Calculated properties

At the r²SCAN+rVV10 level, As8Te9 in R-3m shows a mean Bader atomic volume of arsenic of 21.4 Å^3 and a mean Bader atomic volume of tellurium of 32.4 Å^3.
According to r2SCAN, WFeNiIr in I-4m2 has a mean Bader atomic volume of tungsten of 13.5 Å^3, a mean Bader atomic volume of iron of 10.2 Å^3, a mean Bader atomic volume of nickel of 11.0 Å^3 and a mean Bader atomic volume of iridium of 17.5 Å^3.